Simulation summary

With DFT-r2SCAN, we obtain for Ni substituting for Si in B20 CoSi (space group P213) (1 in 16) an energy of substitution of 1.51 eV.

Calculations on a Sn-for-Al substitution in Cu3AlTe4 (space group P-43m, #215) (1 in 4) with r2SCAN-L (remark: doubtful: it includes the strain energy of another functional's geometry) yield an energy of substitution of 1.31 eV.

Calculations on a Pb-for-In substitution (site 3 of 3) in Ca2In8Sn (space group Cmmm, #65) (1 in 24) with DFT-HSE06 yield an energy of substitution of 0.11 eV.

Calculations on a Zr-for-Hf substitution in HfRh3B (space group Pm-3m, #221) (1 in 7) with DFT-PBEsol yield an energy of substitution of 0.10 eV.

With DFT-HSE06, we obtain for Mg substituting for Ti in ZrTiSe4 (space group P2/m) (1 in 4) (remark: doubtful: it includes the strain energy of another functional's geometry) an energy of substitution of 2.66 eV.

With r2SCAN+rVV10, we obtain for a Nb-for-Ta substitution in TaSnPtS6 (space group P1, #1) (1 in 4) (remark: doubtful: the cells may differ in a second way, such as a distortion that only some of them made, so their differences needn't come from the stated change) an energy of substitution of -0.56 eV.

Calculations on an In-for-Hg substitution in Cu2HgSnSTe3 (space group Cm, #8) (1 in 4) with DFT-r2SCAN yield an energy of substitution of -0.23 eV.

With DFT-PBEsol, we obtain for Y substituting for La in MgLa2Zn (space group P4/mmm) (1 in 16) an energy of substitution of -0.01 eV.

Calculations on a Pt-for-Cu substitution in V4AuCuC2 (space group P-6m2, #187) (1 in 4) with DFT-PBEsol yield an energy of substitution of -1.67 eV.

Calculations on W substituting for Ta in TaNbNi2Al4 (space group Cm) (1 in 4) with SevenNet-l3i5 (machine-learned potential) yield an energy of substitution of 0.58 eV.

Calculations on an I-for-Se substitution in zinc-blende beryllium selenide (space group F-43m, #216) (1 in 27) with DFT-HSE06 (remark: doubtful: it includes the strain energy of another functional's geometry) yield an energy of substitution of 3.49 eV.

With PET-MAD-S 1.6 (machine-learned potential), we obtain for Ga substituting for Au in Nb3Au2 (space group I4/mmm) (1 in 10) an energy of substitution of -0.02 eV.

Calculations on Te substituting for S (site 1 of 2) in 4H-ZnS (space group P63mc) (1 in 16) with DFT-r2SCAN yield an energy of substitution of 1.45 eV.

With r2SCAN+D3(BJ)-ATM, we obtain for a Ta-for-Hf substitution (site 2 of 2) in Hf3Pd4Bi2Sb2 (space group Fmm2, #42) (1 in 9) (remark: doubtful: it includes the strain energy of another functional's geometry) an energy of substitution of 2.38 eV.

Calculations on Mn substituting for Ni (5-fold site) in HfTi2Ni2Si3 (space group Pm) (1 in 8) with DFT-r2SCAN yield an energy of substitution of 0.41 eV.

With PET-OMat-S (machine-learned potential), we obtain for a Li-for-Zn substitution in Ag5ZnSb (space group P4/mmm, #123) (1 in 4) an energy of substitution of -0.48 eV.

Calculations on an Ag-for-Au substitution (next to 6 Bi and 2 Cu) in Au2Cu4Sn3Bi3 (space group P3m1, #156) (1 in 6) with r2SCAN+SOC (remark: doubtful: it includes the strain energy of another functional's geometry) yield an energy of substitution of 0.26 eV.

Calculations on a Ti-for-Ca substitution (next to 6 As and 6 Cu) in Ca3Cu2Ni2As4 (space group P-3m1, #164) (1 in 9) with r2SCAN+rVV10 (remark: doubtful: it includes the strain energy of another functional's geometry) yield an energy of substitution of 2.10 eV.

With DFT-HSE06, we obtain for a vanadium-for-Ti substitution in LiNbO3-type zinc metatitanate (1 in 8) (remark: doubtful: it includes the strain energy of another functional's geometry) an energy of substitution of 2.05 eV.

With SevenNet-l3i5 (machine-learned potential), we obtain for a Cl-for-O substitution (site 2 of 6) in SrLa3Ti4O12 (space group Pmm2, #25) (1 in 24) an energy of substitution of 4.37 eV.

With DFT-HSE06, we obtain for a Pb-for-Ta substitution (7-fold site) in Ta3B4 (space group Immm, #71) (1 in 15) (remark: doubtful: it includes the strain energy of another functional's geometry) an energy of substitution of 7.60 eV.

Calculations on Nb substituting for Hf in HfWSi (space group Pnma) (1 in 8) with SevenNet-0 (machine-learned potential) yield an energy of substitution of 0.42 eV.

With r2SCAN+SOC, we obtain for a Ge-for-Sn substitution in Y6NiSn2 (space group P-62m, #189) (1 in 6) an energy of substitution of 0.09 eV.

With mBEEF, we obtain for Be substituting for Si in B20 NiSi (space group P213) (1 in 16) (remark: doubtful: it includes the strain energy of another functional's geometry) an energy of substitution of -1.31 eV.